HfSnSi2O8 (I-4m2), boron on the silicon site (site 1 of 2), 1 in every 6 substituted by GGA-PBEsol -> cell parameter a 6.541 Å, length of lattice vector c 5.935 Å, doped-site bond distance d_avg, averaged over the 4 nearest neighbours 1.494 Å, relative change in volume per atom -1.308 %
ordered W0.5Mo0.5N (Pmm2), antimony on the tungsten site, x_Sb = 12.5% by GGA-PBE -> cell parameter a 2.899 Å, lattice constant b 2.939 Å, length of lattice vector c 5.004 Å, doped-site bond distance d_avg, averaged over the 6 nearest neighbours 2.406 Å, relative change in volume per atom 3.487 %
TiCo2Al2 (I4mm), Ge substituting for Al (8-fold site), 25% Ge by GGA-PBEsol -> cell parameter a 2.770 Å, length of lattice vector c 16.29 Å, doped-site bond distance d_avg, averaged over the 8 nearest neighbours 2.431 Å, relative change in volume per atom 0.368 %
SiGe11 (P3m1), indium on the silicon site, 1 in every 4 substituted by GGA-PBE -> cell parameter a 4.057 Å, length of lattice vector c 20.09 Å, doped-site bond distance d_avg, averaged over the 4 nearest neighbours 2.601 Å, relative change in volume per atom 1.160 %
CoAg2Cu (P4mm) by GGA-PBEsol -> cell parameter a 2.711 Å, length of lattice vector c 7.527 Å, density 10.15 g/cm^3, average nearest-neighbor distance ⟨dNN⟩ 2.579 Å, minimum nearest-neighbour distance 2.458 Å
HgZnSe2O8 (Pm) by GGA-PBEsol -> cell parameter a 4.939 Å, lattice constant b 6.393 Å, length of lattice vector c 4.969 Å, density 5.862 g/cm^3, average nearest-neighbor distance ⟨dNN⟩ 1.740 Å, β (conventional cell) 94.84 °
ordered Mg0.4Zn0.6S (Cm), arsenic on the sulfur site (site 1 of 5), 1 in every 15 substituted by r²SCAN -> cell parameter a 6.801 Å, lattice constant b 3.851 Å, length of lattice vector c 16.23 Å, doped-site bond distance d_avg, averaged over the 4 nearest neighbours 2.518 Å, relative change in volume per atom 1.280 %
CaNiGeH (P4/nmm), gallium on the germanium site, x_Ga = 25% by GGA-PBEsol -> cell parameter a 3.918 Å, length of lattice vector c 7.676 Å, doped-site bond distance d_avg, averaged over the 4 nearest neighbours 2.352 Å, relative change in volume per atom 0.018 %
Zr3Ti4PdSi8 (Pm), scandium on the titanium site (site 1 of 4), x_Sc = 25% by GGA-PBE -> cell parameter a 8.549 Å, lattice constant b 3.712 Å, length of lattice vector c 8.659 Å, doped-site bond distance d_avg, averaged over the 7 nearest neighbours 2.751 Å, relative change in volume per atom 2.179 %
Cr5Te8 (C2/m), manganese on the chromium site (7-fold site), 1 in every 10 substituted by LDA -> cell parameter a 11.21 Å, lattice constant b 7.710 Å, length of lattice vector c 8.697 Å, doped-site bond distance d_avg, averaged over the 7 nearest neighbours 2.667 Å, relative change in volume per atom -0.297 %
Ga2Al3PSb4 (Cm) by r²SCAN -> cell parameter a 7.377 Å, lattice constant b 4.259 Å, length of lattice vector c 17.57 Å
ordered Sc0.625In0.375N (Cm) by GGA-PBE -> cell parameter a 14.15 Å, lattice constant b 3.257 Å, length of lattice vector c 10.75 Å
IrPtGeSi (Pmn21) by GGA-PBEsol -> cell parameter a 3.594 Å, lattice constant b 5.484 Å, length of lattice vector c 6.098 Å, density 13.49 g/cm^3, average nearest-neighbor distance ⟨dNN⟩ 2.432 Å, minimum nearest-neighbour distance 2.399 Å
Ti2NbTa2C5 (C2/m) by GGA-PBE -> cell parameter a 10.38 Å, lattice constant b 3.134 Å, length of lattice vector c 7.663 Å, β (conventional cell) 119.6 °
TiPtSe2Te2 (P3m1), bismuth on the tellurium site (site 2 of 4), x_Bi = 25% by PBE+D3(BJ) -> cell parameter a 3.756 Å, length of lattice vector c 22.44 Å, doped-site bond distance d_avg, averaged over the 3 nearest neighbours 2.755 Å, relative change in volume per atom 0.142 %
TiAg3 (Pm-3m) by GGA-PBEsol -> cell parameter a 4.080 Å
B20 CoSi (P213), copper on the cobalt site, 1 in every 16 substituted by GGA-PBEsol -> cell parameter a 4.411 Å, doped-site bond distance d_avg, averaged over the 13 nearest neighbours 2.546 Å, relative change in volume per atom 0.847 %
ordered BaSe0.75S1.25 (P1) by r²SCAN -> cell parameter a 4.861 Å, lattice constant b 9.201 Å, length of lattice vector c 9.560 Å
PtPdSi (F-43m) by r²SCAN -> cell parameter a 5.692 Å
IrCoAl2, (110) thin film, around 8 Å in thickness by GGA-PBEsol -> cell parameter a 4.128 Å, lattice constant b 5.838 Å, average nearest-neighbor distance ⟨dNN⟩ 2.479 Å, thickness excluding van der Waals radii 6.395 Å
Al6PAs5 (Pm) by r²SCAN -> cell parameter a 6.907 Å, lattice constant b 3.991 Å, length of lattice vector c 9.770 Å
Sn2GeGa5 (P3m1) by GGA-PBEsol -> cell parameter a 4.114 Å, length of lattice vector c 13.08 Å
CdMnTe2 (P312) by GGA-PBE (remark: not the ground state) -> cell parameter a 7.367 Å, length of lattice vector c 6.877 Å, density 6.513 g/cm^3, average nearest-neighbor distance ⟨dNN⟩ 2.945 Å, average bond length from Cd to its 6 closest atoms 3.063 Å
Na3AuS2 (R-3c) by GGA-PBEsol -> cell parameter a 7.616 Å, length of lattice vector c 16.56 Å; vs measured: a = 7.623, c = 16.672 Å (single crystal, X-ray diffraction)